Simulation summary

Crystal & measured & Theory & r2SCAN high-frequency relative permittivity \\
\hline
chalcopyrite AGSe & electronic permittivity = 6.8 (298 K) & r2SCAN meta-GGA & 7.77 \\